Computed values

crystal, symmetry, case, method, remark, result
RbSi, No. 156, -, rev-vdW-DF2, doubtful, mean Fermi velocity 3.312 10⁵ m/s
ZnSbAs2, Cm, -, PBEsol+SOC, doubtful, mean Fermi velocity 7.375 10⁵ m/s
ZrAgZn, P-6m2, -, GGA-PBEsol, -, "mean Fermi velocity 4.104 10⁵ m/s; Drude plasma energy (mean over directions) 4.566 eV; Drude plasma energy (in the basal plane) 2.757 eV; Drude plasma energy (along c) 6.879 eV; resistivity times mean free path, ρλ (mean over directions) 12.43 10⁻¹⁶ Ω m²; resistivity times mean free path, ρλ (in the basal plane) 28.33 10⁻¹⁶ Ω m²"
SnAuAgIn, I-4m2, -, AM05, doubtful, mean Fermi velocity 9.743 10⁵ m/s
Ag₃In, No. 187, -, rSCAN, doubtful, mean Fermi velocity 11.66 10⁵ m/s
hcp Au, -, -, r2SCAN+rVV10, doubtful, mean Fermi velocity 13.93 10⁵ m/s
Sr₂AgMg, No. 123, same cell size and shape as Sr₂AgZn, HSE, doubtful, mean Fermi velocity 5.463 10⁵ m/s
Ca₂PdPt, No. 225, -, GGA-PBEsol, doubtful, mean Fermi velocity 5.363 10⁵ m/s
WZrGe₂, No. 187, -, GGA-PBEsol, -, mean Fermi velocity 4.195 10⁵ m/s; shear modulus (Hill average) 75.88 GPa; Young's modulus (Hill average) 196.2 GPa; elastic constant C11 216.4 GPa; elastic constant C12 93.75 GPa; elastic constant C13 138.0 GPa
Y₂IrIn, No. 123, -, r²SCAN, doubtful, mean Fermi velocity 3.825 10⁵ m/s
ScHfCuZn, P4mm, -, GGA-PBEsol, doubtful, mean Fermi velocity 1.986 10⁵ m/s
Ti2PdAg, P4/mmm, -, r2SCAN+SOC, -, mean Fermi velocity 3.180 10⁵ m/s
Zr2NbAu, P4/mmm, -, TM, doubtful, mean Fermi velocity 3.716 10⁵ m/s
ZrS, No. 129, -1.6% equibiaxial strain in (110), HSE12s, doubtful, mean Fermi velocity 5.227 10⁵ m/s
Au₂AgGa, No. 139, same cell size and shape as Pt₂AgGa, MS2, doubtful, mean Fermi velocity 11.98 10⁵ m/s
ordered In₀.₅Ga₀.₅, No. 227, -, GGA-PBEsol, doubtful, mean Fermi velocity 9.565 10⁵ m/s
LaY₂Sn, No. 123, -, rev-vdW-DF2, doubtful, mean Fermi velocity 2.943 10⁵ m/s
AgSnSb₂, No. 65, -, DFT-LDA, -, mean Fermi velocity 8.607 10⁵ m/s
Cu₃Sn, No. 139, -, r2SCAN+rVV10, doubtful, mean Fermi velocity 10.43 10⁵ m/s
NiAs-type ScTe, -, +1% uniaxial strain parallel to [11̄00], HISS, doubtful, mean Fermi velocity 5.052 10⁵ m/s
TiPtZnIn, No. 216, same cell size and shape as TiNiZnIn, optB88-vdW, -, mean Fermi velocity 3.555 10⁵ m/s
ordered Ti₀.₅Zr₀.₅Zn, No. 225, -, revTPSS, doubtful, mean Fermi velocity 2.688 10⁵ m/s
alpha-Ta₂C, -, shear strain of +3.6% between the [112̄0] and [11̄00] directions, r²SCAN, doubtful, mean Fermi velocity 4.496 10⁵ m/s
ordered YIn₀.₅Al₀.₅, No. 38, same cell size and shape as Y₂InSn, r²SCAN, doubtful, mean Fermi velocity 2.905 10⁵ m/s